Calculations on CaLa2Ag2Al7 in R3m with r2SCAN+rVV10 (remark: doubtful: it includes the strain energy of another functional's geometry) yield an E_mix (ref. Ca₃Ag₂Al₇ and La₃Ag₂Al₇, both R3̄m) of 4.223 meV/atom.